Computed values

a-In–Ga–Zn–O with cation ratio In:Ga:Zn = 3:2:1, O atom (bonded to 2 In, 1 Ga and 1 Zn; 2.96 Å from the defect) at interstitial H (charge -1; as H on metal; nearest metals Ga at 1.6 Å, Ga at 2.9 Å, In at 3.0 Å, Zn at 3.5 Å and Ga at 3.5 Å) by DFT-r2SCAN (remark: such values missed their lab check; a learned potential made the glass; usually not the lowest form at this charge) => C_Q(¹⁷O) -1.89 MHz, η (EFG) 0.43
amorphous In-Ga-O with In:Ga = 2:1, O atom (neighbours Ga at 1.97 Å (which has 6 O), In at 2.06 Å (5 O), In at 2.22 Å (6 O), Ga at 2.30 Å (5 O); 2.05 Å from the defect) at an O vacancy (charge +2; the missing O was bonded to 2 In and 1 Ga; nearest metals In at 2.2 Å, In at 2.2 Å, Ga at 2.9 Å, In at 3.1 Å and Ga at 3.2 Å) by HSE06 on r2SCAN geometries (remark: such values missed their lab check; a learned potential made the glass) => C_Q(¹⁷O) 3.05 MHz, η (EFG) 0.66
a-InGaZnO₄ (cooling rate 3 K/ps), O atom (bonded to 1 In, 2 Ga and 1 Zn at 1.92 to 2.28 Å), undefected host, quenched structure no. 6 by DFT-r2SCAN (remark: such values missed their lab check; a learned potential made the glass) => C_Q(¹⁷O) 2.71 MHz, η (EFG) 0.12
a-In–Ga–Zn–O with cation ratio In:Ga:Zn = 2:1:3, O atom (bonded to 2 In, 1 Ga and 1 Zn; 3.01 Å from the defect) at an O vacancy (charge 0; the missing O was bonded to 2 In and 1 Zn; nearest metals In at 2.0 Å, Zn at 2.3 Å, In at 2.6 Å, Zn at 2.6 Å and In at 3.0 Å) by LAK on r2SCAN geometries (remark: such values missed their lab check; a learned potential made the glass; it may ionize in a larger cell) => C_Q(¹⁷O) 2.33 MHz
a-In–Ga–Zn–O with cation ratio In:Ga:Zn = 1:3:6, O atom (bonded to 2 In and 1 Zn; 3.04 Å from the defect) at an O vacancy with one H 4.0 Å away (charge -1; as H on metal; the missing O was bonded to 2 Ga and 2 Zn; the metals nearest to the vacant site are Ga at 1.3 Å, Zn at 1.8 Å, Zn at 2.0 Å, Zn at 3.1 Å and Ga at 3.6 Å) by DFT-r2SCAN (remark: such values missed their lab check; a learned potential made the glass; metals trap two of the electrons, and in HSE06 such forms are almost never as stable as charge +1; includes a lasting rearrangement of the glass) => C_Q(¹⁷O) -4.17 MHz, η (EFG) 0.69
amorphous Ga-Zn-O with Ga:Zn = 2:1, O atom (bonded to 1 Ga and 2 Zn at 1.80 to 1.97 Å), undefected host, quenched structure no. 3 by DFT-r2SCAN (remark: such values missed their lab check; a learned potential made the glass) => C_Q(¹⁷O) 5.71 MHz, η (EFG) 0.41
a-In–Ga–Zn–O with cation ratio In:Ga:Zn = 5:1:6, O atom (bonded to 1 In and 3 Zn at 1.89 to 2.16 Å), undefected host, quenched structure no. 7 by HSE06 on r2SCAN geometries (remark: such values missed their lab check; a learned potential made the glass) => C_Q(¹⁷O) -2.79 MHz
a-In–Ga–Zn–O with cation ratio In:Ga:Zn = 1:2:1, O atom (bonded to 2 In and 1 Ga; 2.83 Å from the defect) at an O vacancy holding one H (charge +1; as H on metal; the missing O was bonded to 1 In and 2 Ga; nearest metals Ga at 1.8 Å, Ga at 2.2 Å, In at 3.3 Å, In at 3.4 Å and Ga at 3.5 Å) by DFT-r2SCAN (remark: such values missed their lab check; a learned potential made the glass) => C_Q(¹⁷O) 5.91 MHz, η (EFG) 0.81
amorphous In-Ga oxide (In:Ga = 1:2), O atom (bonded to 2 In and 1 Ga; 1.65 Å from the defect) at interstitial H (charge +1; as a hydroxyl; nearest metals Ga at 2.3 Å, Ga at 2.4 Å, In at 2.5 Å, Ga at 3.0 Å and In at 3.0 Å) by HSE06 on r2SCAN geometries (remark: such values missed their lab check; a learned potential made the glass) => C_Q(¹⁷O) -3.85 MHz
a-In–Ga–Zn–O with cation ratio In:Ga:Zn = 10:1:1, O atom (bonded to 3 In and 1 Zn; 3.53 Å from the defect) at interstitial H (charge -1; as a hydroxyl; nearest metals In at 2.3 Å, Zn at 2.4 Å, In at 2.5 Å, In at 2.7 Å and In at 2.9 Å) by DFT-r2SCAN (remark: such values missed their lab check; a learned potential made the glass; it may ionize in a larger cell; metals trap two of the electrons, and in HSE06 such forms are almost never as stable as charge +1; includes a lasting rearrangement of the glass) => C_Q(¹⁷O) -3.00 MHz, η (EFG) 0.89
amorphous In-Zn oxide (In:Zn = 1:5), O atom (bonded to 1 In and 3 Zn; 1.94 Å from the defect) at interstitial H (charge -1; as a hydroxyl; nearest metals Zn at 2.4 Å, Zn at 2.5 Å, Zn at 2.7 Å, Zn at 2.8 Å and In at 2.8 Å) by HSE06 on r2SCAN geometries (remark: such values missed their lab check; a learned potential made the glass; it may ionize in a larger cell; metals trap two of the electrons, and in HSE06 such forms are almost never as stable as charge +1; includes a lasting rearrangement of the glass) => C_Q(¹⁷O) -1.74 MHz
a-In–Ga–Zn–O with cation ratio In:Ga:Zn = 1:1:2, O atom (bonded to 2 In and 2 Zn; 2.73 Å from the defect) at interstitial H (charge -1; as H on metal; nearest metals Zn at 1.7 Å, Zn at 1.8 Å, Zn at 2.8 Å, Zn at 3.0 Å and In at 3.0 Å) by LAK on r2SCAN geometries (remark: such values missed their lab check; a learned potential made the glass; usually not the lowest form at this charge) => C_Q(¹⁷O) -2.26 MHz
amorphous Ga-Zn oxide (Ga:Zn = 5:1), O atom (bonded to 3 Ga; 2.80 Å from the defect) at interstitial H (charge -1; as H on metal; nearest metals Ga at 1.6 Å, Zn at 1.9 Å, Ga at 3.0 Å, Ga at 3.2 Å and Ga at 3.2 Å) by DFT-r2SCAN (remark: such values missed their lab check; a learned potential made the glass; usually not the lowest form at this charge) => C_Q(¹⁷O) 5.54 MHz, η (EFG) 0.38
amorphous Ga-Zn-O with Ga:Zn = 1:1, O atom (bonded to 1 Ga and 3 Zn at 1.82 to 2.13 Å), undefected host, quenched structure no. 5 by HSE06 on r2SCAN geometries (remark: such values missed their lab check; a learned potential made the glass; the sign means little, as η is near 1) => C_Q(¹⁷O) 1.15 MHz
amorphous In-Ga-Zn oxide (In:Ga:Zn = 2:1:2), O atom (bonded to 1 Ga and 3 Zn; 3.34 Å from the defect) at an O vacancy (charge +2; the missing O was bonded to 2 In and 1 Zn; nearest metals In at 1.7 Å, In at 2.4 Å, Zn at 2.8 Å, Ga at 3.1 Å and Zn at 3.5 Å) by HSE06 on r2SCAN geometries (remark: such values missed their lab check; a learned potential made the glass) => C_Q(¹⁷O) 1.91 MHz
a-In–Ga–Zn–O with cation ratio In:Ga:Zn = 3:1:1, O atom (neighbours Ga at 1.86 Å (which has 4 O), Zn at 1.92 Å (4 O), In at 2.09 Å (6 O); 2.47 Å from the defect) at an O vacancy holding two H (charge 0; as two H on metals; the missing O was bonded to 1 In and 2 Ga; nearest metals Ga at 2.0 Å, Ga at 2.2 Å, In at 2.7 Å, In at 3.4 Å and In at 3.6 Å) by HSE06 on r2SCAN geometries (remark: such values missed their lab check; a learned potential made the glass) => C_Q(¹⁷O) 4.09 MHz, η (EFG) 0.50